{"compound": "La₃SbO₃", "space_group": "No. 12", "method": "r²SCAN shifted to the HSE06 gap", "calculated onset–gap separation (E_onset − E_gap) [eV]": 0.20, "direct-transition absorption coefficient α(589 nm) [per μm]": 12}
{"compound": "Fr3BiF7", "space_group": "Cm", "method": "r²SCAN shifted to the HSE06 gap", "calculated onset–gap separation (E_onset − E_gap) [eV]": 0.13, "photon energy at which the direct absorption coefficient reaches 10 μm⁻¹ [eV]": 1.47, "photovoltaic efficiency limit of a 0.5 μm film from direct optical transitions [%]": 4.1}
{"compound": "TiCsSe₂S", "space_group": "No. 2", "method": "r²SCAN+rVV10 shifted to the HSE06 gap", "calculated onset–gap separation (E_onset − E_gap) [eV]": 0.19, "direct-transition absorption coefficient α(589 nm) [per μm]": 6.4, "photovoltaic efficiency limit of a 0.5 μm film from direct optical transitions [%]": 24.0}
{"compound": "strontium silver fluoride Sr₂AgF₆", "space_group": "No. 2", "method": "r²SCAN shifted to the HSE06 gap", "calculated onset–gap separation (E_onset − E_gap) [eV]": 0.09, "photovoltaic efficiency limit of a 0.5 μm film from direct optical transitions [%]": 2.0}
{"compound": "GeNbSe₄", "space_group": "No. 4", "method": "r²SCAN+rVV10 shifted to the HSE06 gap", "calculated onset–gap separation (E_onset − E_gap) [eV]": 0.13, "photon energy at which the direct absorption coefficient reaches 10 μm⁻¹ [eV]": 1.69, "direct-transition absorption coefficient α(589 nm) [per μm]": 8.8, "photovoltaic efficiency limit of a 0.5 μm film from direct optical transitions [%]": 29.5}
{"compound": "gadolinium yttrium chromium oxide GdYCr₂O₈", "space_group": "No. 119", "method": "r²SCAN+U shifted to the HSE06 gap", "calculated onset–gap separation (E_onset − E_gap) [eV]": 0.59, "photon energy at which the direct absorption coefficient reaches 10 μm⁻¹ [eV]": 2.49, "direct-transition absorption coefficient α(589 nm) [per μm]": 0.00, "photovoltaic efficiency limit of a 0.5 μm film from direct optical transitions [%]": 9.1}
{"compound": "strontium bismuth copper sulfide SrBiCuS₃", "space_group": "No. 63", "method": "r²SCAN shifted to the HSE06 gap", "calculated onset–gap separation (E_onset − E_gap) [eV]": 0.24, "photovoltaic efficiency limit of a 0.5 μm film from direct optical transitions [%]": 11.5}
{"compound": "silver rhodium vanadium selenide Ag₂RhV₂Se₆", "space_group": "No. 2", "method": "r²SCAN shifted to the HSE06 gap", "calculated onset–gap separation (E_onset − E_gap) [eV]": 0.72, "photon energy at which the direct absorption coefficient reaches 10 μm⁻¹ [eV]": 2.07, "direct-transition absorption coefficient α(589 nm) [per μm]": 11, "photovoltaic efficiency limit of a 0.5 μm film from direct optical transitions [%]": 12.2}
{"compound": "barium yttrium manganese selenide BaYMnSe₄", "space_group": "No. 2", "method": "r²SCAN+rVV10 shifted to the HSE06 gap", "calculated onset–gap separation (E_onset − E_gap) [eV]": 0.04, "direct-transition absorption coefficient α(589 nm) [per μm]": 16}
{"compound": "MgCo3FeO8", "space_group": "C2/m", "method": "r²SCAN+U shifted to the HSE06 gap", "calculated onset–gap separation (E_onset − E_gap) [eV]": 0.07, "photovoltaic efficiency limit of a 0.5 μm film from direct optical transitions [%]": 10.6}
{"compound": "C₅H₉N₂NaO₆", "space_group": "No. 2", "method": "r²SCAN+rVV10 shifted to the HSE06 gap", "calculated onset–gap separation (E_onset − E_gap) [eV]": 0.23}
{"compound": "CoBa₂SbO₆", "space_group": "No. 12", "method": "r²SCAN+U shifted to the HSE06 gap", "calculated onset–gap separation (E_onset − E_gap) [eV]": 0.12, "photon energy at which the direct absorption coefficient reaches 10 μm⁻¹ [eV]": 3.29, "direct-transition absorption coefficient α(589 nm) [per μm]": 0.00, "photovoltaic efficiency limit of a 0.5 μm film from direct optical transitions [%]": 7.5}
{"compound": "Ba₇BiB₆O₁₈", "space_group": "No. 148", "method": "r²SCAN shifted to the HSE06 gap", "calculated onset–gap separation (E_onset − E_gap) [eV]": 0.08, "photon energy at which the direct absorption coefficient reaches 10 μm⁻¹ [eV]": 1.68, "direct-transition absorption coefficient α(589 nm) [per μm]": 9.8, "photovoltaic efficiency limit of a 0.5 μm film from direct optical transitions [%]": 16.7}
{"compound": "CuPdCl4", "space_group": "P-1", "method": "r²SCAN+rVV10 shifted to the HSE06 gap", "calculated onset–gap separation (E_onset − E_gap) [eV]": 0.13}
{"compound": "potassium sodium mercury fluoride KNa₂HgF₈", "space_group": "No. 10", "method": "r²SCAN shifted to the HSE06 gap", "calculated onset–gap separation (E_onset − E_gap) [eV]": 0.01, "photon energy at which the direct absorption coefficient reaches 10 μm⁻¹ [eV]": 2.68, "direct-transition absorption coefficient α(589 nm) [per μm]": 0.00, "photovoltaic efficiency limit of a 0.5 μm film from direct optical transitions [%]": 4.2}
{"compound": "lithium tin osmium oxide Li₄SnOsO₆", "space_group": "No. 5", "method": "r²SCAN shifted to the HSE06 gap", "calculated onset–gap separation (E_onset − E_gap) [eV]": 0.03, "photon energy at which the direct absorption coefficient reaches 10 μm⁻¹ [eV]": 1.89, "direct-transition absorption coefficient α(589 nm) [per μm]": 42, "photovoltaic efficiency limit of a 0.5 μm film from direct optical transitions [%]": 16.5}
{"compound": "potassium bismuth uranium selenide K₃Bi₃USe₈", "space_group": "No. 166", "method": "r²SCAN+rVV10 shifted to the HSE06 gap", "calculated onset–gap separation (E_onset − E_gap) [eV]": 0.85}
{"compound": "barium cerium oxide Ba₂Ce₂O₅", "space_group": "No. 12", "method": "r²SCAN+U shifted to the HSE06 gap", "calculated onset–gap separation (E_onset − E_gap) [eV]": 0.12, "photon energy at which the direct absorption coefficient reaches 10 μm⁻¹ [eV]": 5.73, "direct-transition absorption coefficient α(589 nm) [per μm]": 0.00, "photovoltaic efficiency limit of a 0.5 μm film from direct optical transitions [%]": 14.5}
{"compound": "LaCe2O4Br", "space_group": "P2/m", "method": "r²SCAN+U shifted to the HSE06 gap", "calculated onset–gap separation (E_onset − E_gap) [eV]": 0.33, "photon energy at which the direct absorption coefficient reaches 10 μm⁻¹ [eV]": 5.93, "direct-transition absorption coefficient α(589 nm) [per μm]": 0.31, "photovoltaic efficiency limit of a 0.5 μm film from direct optical transitions [%]": 15.1}
{"compound": "ordered FeTe₀.₇₅Se₀.₂₅", "space_group": "No. 35", "method": "r²SCAN+rVV10 shifted to the HSE06 gap", "calculated onset–gap separation (E_onset − E_gap) [eV]": 0.26, "photon energy at which the direct absorption coefficient reaches 10 μm⁻¹ [eV]": 2.10, "direct-transition absorption coefficient α(589 nm) [per μm]": 10, "photovoltaic efficiency limit of a 0.5 μm film from direct optical transitions [%]": 28.0}
{"compound": "strontium rhodium iridium oxide SrRhIrO₆", "space_group": "No. 149", "method": "r²SCAN shifted to the HSE06 gap", "calculated onset–gap separation (E_onset − E_gap) [eV]": 0.00, "photon energy at which the direct absorption coefficient reaches 10 μm⁻¹ [eV]": 1.04, "direct-transition absorption coefficient α(589 nm) [per μm]": 47, "photovoltaic efficiency limit of a 0.5 μm film from direct optical transitions [%]": 31.6}
{"compound": "sodium cerium neptunium selenide Na₃Ce₂NpSe₆", "space_group": "No. 12", "method": "r²SCAN+rVV10 shifted to the HSE06 gap", "calculated onset–gap separation (E_onset − E_gap) [eV]": 0.38, "photon energy at which the direct absorption coefficient reaches 10 μm⁻¹ [eV]": 2.94, "direct-transition absorption coefficient α(589 nm) [per μm]": 0.00, "photovoltaic efficiency limit of a 0.5 μm film from direct optical transitions [%]": 12.2}
{"compound": "Ag3NpCl7", "space_group": "Cm", "method": "r²SCAN+rVV10 shifted to the HSE06 gap", "calculated onset–gap separation (E_onset − E_gap) [eV]": 0.11}
{"compound": "Pb₂K₂TeS₂", "space_group": "No. 12", "method": "r²SCAN shifted to the HSE06 gap+SOC", "calculated onset–gap separation (E_onset − E_gap) [eV]": 0.14, "direct-transition absorption coefficient α(589 nm) [per μm]": 31}